DFT results

## gaseous Fe(thd)3, thd: 2,2,6,6-tetramethyl-3,5-heptanedionato
PBE0-D3(BJ) results
remark: a ground state's spin is unsure
dipole moment: 1.41 D
HOMO energy: -6.44 eV
computed HOMO-LUMO gap: 4.03 eV
zero-point energy: 2228.4 kJ/mol
standard entropy at 298 K: 1122 J/(mol K)
harmonic wavenumber of the strongest infrared band: 1624 cm-1

## amorphous InGaZnO4 with 6.9 OH groups/nm², reacted Zr(NMe2)4 (turned into C8H25N4Zr (with H from the slab, on Ga and O)), adsorbed at a surface density of 0.86 × 10¹⁴ per cm²
r2SCAN on r2SCAN+rVV10 geometries results
remark: one small patch, and a learned potential made the glass; the surface is metastable, as it has a lower form; other products may be lower
shift of the vacuum level by the adsorbate (relative to the adsorbate-free surface): -0.56 eV

## (3 NH2 + 1 NH3) per 4 top Al atoms on AlN(0001), reaction Mo(CO)6 → Mo(CO)5* + CO, surface cell area 1.00 nm², p = 10 Pa
transition-state theory on optB88-vdW//r2SCAN+rVV10 results
remark: not checked against measurements; the polar slab has an unscreened field
Arrhenius activation energy of desorption of the gaseous product (250 °C): 0.16 eV
log10 of the rate constant of desorption of the gaseous product in s⁻¹ (250 °C): 12.2

## surface-hydroxylated α-Al2O3(0001) with bridge-bonded OH at an areal density of 15.3 nm⁻², band of the bend of OH bonded to two Al (mixed with the Al-O stretch of OH bonded to two Al; the 4th highest in wavenumber of 4 such; one mode per cell) at the reacting site after the step O-H* + O-MoF5* → (O)2MoF4* + HF (earlier: MoF6 binds at O-H and loses F as HF), computational cell 1.4 nm² in area
rev-vdW-DF2 results
remark: such values missed their lab check in r2SCAN+rVV10; the product may have lower forms; less sure, as it couples to atoms that were held
harmonic wavenumber: 712 cm-1

## amorphous Si3N4 with 4.3 NH2 and 4.3 NH per nm², reaction RuO4 → RuO4* (in which the surface's Si-N bond parts) at a full inhibitor layer of benzotriazole (bound by benzotriazole + NH2* → C6H4N3* + NH3; 3.4 per nm²), 1.16 nm² cell, gas at 10 Pa
transition-state theory on r2SCAN+rVV10 results
remark: not checked against measurements; a structure isn't fully relaxed; from a constrained structure, not a true saddle; its edge-sharing tetrahedra may be unusually reactive; one patch of a glass that a learned potential made; the slab has a lower form; with estimated vibrations
log10 of the prefactor of the reaction from the adsorbed state in s⁻¹ (250 °C): 12.3
log10 of the rate constant of the reaction from the adsorbed state in s⁻¹ (250 °C): -20.7

## gaseous tetramethoxotin (Sn(OMe)4), O atom (bonded to C and Sn; one of 4 alike), molecule in vacuo
PBEsol ΔSCF on r2SCAN+rVV10 geometries results
core-level O 1s binding energy (from the vacuum level, calibrated to one measured line): 537.48 eV
core-level O 1s binding-energy shift (relative to O bonded to 2 H in gaseous H2O): -2.42 eV

## bixbyite In2O3 in Ia-3, vacancy of In next to a vacancy of O, charge 0, spin 1/2, on the In site with 6 O at a mean 2.19 Å, about C1 symmetry, nucleus: In with 6 O at 2.09 to 2.22 Å, 2.17 Å from the atom with the most spin
DD-PBE0 on HSE06 geometries results
remark: this charge is never the stable one; the isotropic part lacks core polarization
isotropic ¹¹⁵In hyperfine coupling a: -103 MHz
axial ¹¹⁵In hyperfine coupling b (A∥ = a + 2b): -2.95 MHz

## GaP in F-43m, coherent twin boundary on (111), a rotation twin, under 3% tensile strain along the plane's normal, counting the work against that constant stress
HSE06 on r2SCAN geometries results
remark: not checked against measurements
fault energy: 12.0 mJ/m²

## wurtzite-type GaN with magnesium substituted on 8.33% and titanium on 8.33% of the cation sites, zero pressure, single Ga40Mg4Ti4N48 SQS realization, lowest switching path found with all atoms free to move independently, 48 f.u.
HSE06 on r2SCAN+rVV10 geometries results
remark: not checked against measurements
switching barrier: 93.8 meV per formula unit

## dissociation of adsorbed NH3 into adsorbed NH2 and H on Br-precovered Mo(110) (3.6 Br atoms per nm²), slab area 1.12 × 10⁻¹⁴ cm² per cell
harmonic transition-state theory on RPBE//rev-vdW-DF2 results
remark: any barrier to entering the layer is left out
log10 of the reaction probability per collision from the gas (300 °C, if the layer doesn't block it): -5.3

## O⁻ formation from gaseous Zr(O)H by electron-induced ion-pair dissociation, leaving ZrH⁺
ωB97M-V//ωB97X-D3(BJ) results
remark: not checked against measurements; unsure, as CCSD(T) disagrees
thermochemical threshold energy at 0 K: 12.82 eV

## the reaction Ni(CH3CH(CH2)CH3)(tmeda)Cl* → Ni(CH3C(CH2)CH3)(tmeda)Cl* + H* on Al/Ni-terminated NiAl(110), tmeda: tetramethylethylenediamine
rev-vdW-DF2 results
remark: this method puts whole depositions too far uphill
reaction energy (each species adsorbed separately): 0.20 eV